Calculated properties

At the PET-MAD-S 1.6 (machine-learned potential) level, the (001) facet of orthorhombic barium dichloride in Pnma (14.0 Å thick film) shows a surface energy per unit area of 0.32 J/m2. At the MS2 level, As-site Sn (SnAs) (8-fold site) in YCuAs2 in P4/nmm (sublattice concentration 1/16) shows an electronic density of states near the Fermi level (within about 0.4 eV) of 0.209 states/eV per atom.